LaSnZn in P63/mmc was studied in DFT (r2SCAN), where its La 5d PDOS at EF (states/eV/La atom) equals 0.30, its La 4f PDOS at EF (states/eV/La atom) equals 0.025, its Zn 3d PDOS at EF (states/eV/Zn atom) equals 0.004, its Sn 5s PDOS at EF (states/eV/Sn atom) equals 0.003 and its Sn 5p PDOS at EF (states/eV/Sn atom) equals 0.057. Sr2La2CuMnO8 in Pmmm was studied in r2SCAN+U, where its Sr 4d PDOS at EF (states/eV/Sr atom) equals 0.003, its La 5d PDOS at EF (states/eV/La atom) equals 0.009, its La 4f PDOS at EF (states/eV/La atom) equals 0.003, its Cu 3d PDOS at EF (states/eV/Cu atom) equals 0.14, its Mn 3d PDOS at EF (states/eV/Mn atom) equals 0.26 and its O 2p PDOS at EF (states/eV/O atom) equals 0.044. Cu4F12Sr in Im-3 was studied in DFT (r2SCAN), where its Sr 4d PDOS at EF (states/eV/Sr atom) equals 0.001, its Cu 3d PDOS at EF (states/eV/Cu atom) equals 0.22 and its F 2p PDOS at EF (states/eV/F atom) equals 0.035. Within DFT (r2SCAN), RhIrAs6 in C2/m is found to have a Rh 4d PDOS at EF (states/eV/Rh atom) of 0.003, an Ir 5d PDOS at EF (states/eV/Ir atom) of 0.001, an As 4s PDOS at EF (states/eV/As atom) of 0.00 and an As 4p PDOS at EF (states/eV/As atom) of 0.00. Within DFT (r2SCAN), La2Pd2Rh in Amm2 is found to have a La 5d PDOS at EF (states/eV/La atom) of 0.57, a La 4f PDOS at EF (states/eV/La atom) of 0.055, a Rh 4d PDOS at EF (states/eV/Rh atom) of 0.37 and a Pd 4d PDOS at EF (states/eV/Pd atom) of 0.16. Within DFT (r2SCAN), RhRuV in P3m1 is found to have a V 3d PDOS at EF (states/eV/V atom) of 0.74, a Ru 4d PDOS at EF (states/eV/Ru atom) of 0.29 and a Rh 4d PDOS at EF (states/eV/Rh atom) of 0.42. Within r2SCAN+rVV10, Ce3Cs3Se8Sn in R-3m is found to have a Ce 5d PDOS at EF (states/eV/Ce atom) of 0.099, a Ce 4f PDOS at EF (states/eV/Ce atom) of 4.08, a Sn 5s PDOS at EF (states/eV/Sn atom) of 0.41, a Sn 5p PDOS at EF (states/eV/Sn atom) of 0.019 and a Se 4p PDOS at EF (states/eV/Se atom) of 0.081. Within DFT (r2SCAN), ScPtIn5 in P4/mmm is found to have a Sc 3d PDOS at EF (states/eV/Sc atom) of 0.75, a Pt 5d PDOS at EF (states/eV/Pt atom) of 0.21, an In 5s PDOS at EF (states/eV/In atom) of 0.095 and an In 5p PDOS at EF (states/eV/In atom) of 0.23. Ce4O12Pu3 in P-1 was studied in r2SCAN+U, where its Ce 5d PDOS at EF (states/eV/Ce atom) equals 0.043, its Ce 4f PDOS at EF (states/eV/Ce atom) equals 3.57, its Pu 6d PDOS at EF (states/eV/Pu atom) equals 0.038, its Pu 5f PDOS at EF (states/eV/Pu atom) equals 2.51 and its O 2p PDOS at EF (states/eV/O atom) equals 0.047. Hf2MoFe5B2 in P4/mbm was studied in DFT (r2SCAN), where its Hf 5d PDOS at EF (states/eV/Hf atom) equals 0.13, its Mo 4d PDOS at EF (states/eV/Mo atom) equals 0.12, its Fe 3d PDOS at EF (states/eV/Fe atom) equals 0.41 and its B 2p PDOS at EF (states/eV/B atom) equals 0.080. Within DFT (r2SCAN), Nb5Zn in P4/mmm is found to have a Nb 4d PDOS at EF (states/eV/Nb atom) of 0.94 and a Zn 3d PDOS at EF (states/eV/Zn atom) of 0.027. SbSe4Ti in C2/m was studied in r2SCAN+rVV10, where its Ti 3d PDOS at EF (states/eV/Ti atom) equals 0.68, its Sb 5s PDOS at EF (states/eV/Sb atom) equals 0.30, its Sb 5p PDOS at EF (states/eV/Sb atom) equals 0.046 and its Se 4p PDOS at EF (states/eV/Se atom) equals 0.28. Within DFT (r2SCAN), La5Pt2Al3 in Cmcm is found to have a La 5d PDOS at EF (states/eV/La atom) of 0.97, a La 4f PDOS at EF (states/eV/La atom) of 0.099, a Pt 5d PDOS at EF (states/eV/Pt atom) of 0.23 and an Al 3p PDOS at EF (states/eV/Al atom) of 0.49. Within DFT (r2SCAN), Mg8NiPt2 in Immm is found to have a Ni 3d PDOS at EF (states/eV/Ni atom) of 0.48 and a Pt 5d PDOS at EF (states/eV/Pt atom) of 0.12. Nb3Ti7 in Immm was studied in DFT (r2SCAN), where its Ti 3d PDOS at EF (states/eV/Ti atom) equals 1.23 and its Nb 4d PDOS at EF (states/eV/Nb atom) equals 0.71. PSc2Se in R-3m was studied in DFT (r2SCAN), where its Sc 3d PDOS at EF (states/eV/Sc atom) equals 0.67, its P 3p PDOS at EF (states/eV/P atom) equals 0.057 and its Se 4p PDOS at EF (states/eV/Se atom) equals 0.071. Within DFT (r2SCAN), AgAu5Al4 in Immm is found to have an Ag 4d PDOS at EF (states/eV/Ag atom) of 0.042, an Au 5d PDOS at EF (states/eV/Au atom) of 0.070 and an Al 3p PDOS at EF (states/eV/Al atom) of 0.38. InRh2Te3 in P-3m1 was studied in DFT (r2SCAN), where its In 5s PDOS at EF (states/eV/In atom) equals 0.15, its In 5p PDOS at EF (states/eV/In atom) equals 0.24, its Rh 4d PDOS at EF (states/eV/Rh atom) equals 0.62, its Te 5s PDOS at EF (states/eV/Te atom) equals 0.018 and its Te 5p PDOS at EF (states/eV/Te atom) equals 0.67. BaSrSb2 in Cm was studied in r2SCAN+rVV10, where its Ba 5d PDOS at EF (states/eV/Ba atom) equals 0.085, its Sr 4d PDOS at EF (states/eV/Sr atom) equals 0.081, its Sb 5s PDOS at EF (states/eV/Sb atom) equals 0.013 and its Sb 5p PDOS at EF (states/eV/Sb atom) equals 0.13. Zr3Ni in Cmcm was studied in DFT (r2SCAN), where its Zr 4d PDOS at EF (states/eV/Zr atom) equals 1.07 and its Ni 3d PDOS at EF (states/eV/Ni atom) equals 0.44. LaPd2SbSn in P4/nmm was studied in DFT (r2SCAN), where its La 5d PDOS at EF (states/eV/La atom) equals 0.84, its La 4f PDOS at EF (states/eV/La atom) equals 0.11, its Pd 4d PDOS at EF (states/eV/Pd atom) equals 0.31, its Sn 5s PDOS at EF (states/eV/Sn atom) equals 0.047, its Sn 5p PDOS at EF (states/eV/Sn atom) equals 0.61 and its Sb 5s PDOS at EF (states/eV/Sb atom) equals 0.098. LaRhSi2 in R-3m was studied in DFT (r2SCAN), where its La 5d PDOS at EF (states/eV/La atom) equals 0.48, its La 4f PDOS at EF (states/eV/La atom) equals 0.081, its Rh 4d PDOS at EF (states/eV/Rh atom) equals 0.34 and its Si 3p PDOS at EF (states/eV/Si atom) equals 0.28. Within DFT (r2SCAN), MnNOSi in Pca21 is found to have a Mn 3d PDOS at EF (states/eV/Mn atom) of 0.045, a Si 3p PDOS at EF (states/eV/Si atom) of 0.026, an O 2p PDOS at EF (states/eV/O atom) of 0.010 and a N 2p PDOS at EF (states/eV/N atom) of 0.030. AgCaNi in Imma was studied in DFT (r2SCAN), where its Ca 3d PDOS at EF (states/eV/Ca atom) equals 0.25, its Ni 3d PDOS at EF (states/eV/Ni atom) equals 0.46 and its Ag 4d PDOS at EF (states/eV/Ag atom) equals 0.050. Within DFT (r2SCAN), Al3C3Ta4W2 in C2/c is found to have a Ta 5d PDOS at EF (states/eV/Ta atom) of 0.44, a W 5d PDOS at EF (states/eV/W atom) of 0.61, an Al 3p PDOS at EF (states/eV/Al atom) of 0.079 and a C 2p PDOS at EF (states/eV/C atom) of 0.067. Within DFT (r2SCAN), CuTiZr4 in P4/mmm is found to have a Zr 4d PDOS at EF (states/eV/Zr atom) of 0.82, a Ti 3d PDOS at EF (states/eV/Ti atom) of 1.29 and a Cu 3d PDOS at EF (states/eV/Cu atom) of 0.096. Rb3ZnBr6 in Cmc21 was studied in r2SCAN+rVV10, where its Zn 3d PDOS at EF (states/eV/Zn atom) equals 0.00 and its Br 4p PDOS at EF (states/eV/Br atom) equals 0.089. Cu4GeZn in Cmcm was studied in DFT (r2SCAN), where its Cu 3d PDOS at EF (states/eV/Cu atom) equals 0.11, its Zn 3d PDOS at EF (states/eV/Zn atom) equals 0.008, its Ge 4s PDOS at EF (states/eV/Ge atom) equals 0.060 and its Ge 4p PDOS at EF (states/eV/Ge atom) equals 0.63. Within DFT (r2SCAN), BaYZn2 in P4/mmm is found to have a Ba 5d PDOS at EF (states/eV/Ba atom) of 0.67, an Y 4d PDOS at EF (states/eV/Y atom) of 1.11 and a Zn 3d PDOS at EF (states/eV/Zn atom) of 0.010. Within DFT (r2SCAN), Au4Ba3In2Zn2 in P-3m1 is found to have a Ba 5d PDOS at EF (states/eV/Ba atom) of 0.78, an Au 5d PDOS at EF (states/eV/Au atom) of 0.058, a Zn 3d PDOS at EF (states/eV/Zn atom) of 0.004, an In 5s PDOS at EF (states/eV/In atom) of 0.074 and an In 5p PDOS at EF (states/eV/In atom) of 0.59. ordered ScGa1.5Al0.5 in P63/mmc was studied in DFT (r2SCAN), where its Sc 3d PDOS at EF (states/eV/Sc atom) equals 0.95, its Ga 4s PDOS at EF (states/eV/Ga atom) equals 0.024, its Ga 4p PDOS at EF (states/eV/Ga atom) equals 0.19 and its Al 3p PDOS at EF (states/eV/Al atom) equals 0.14. Within DFT (r2SCAN), As2BaCu in Fmm2 is found to have a Ba 5d PDOS at EF (states/eV/Ba atom) of 0.52, a Cu 3d PDOS at EF (states/eV/Cu atom) of 0.41, an As 4s PDOS at EF (states/eV/As atom) of 0.022 and an As 4p PDOS at EF (states/eV/As atom) of 0.81.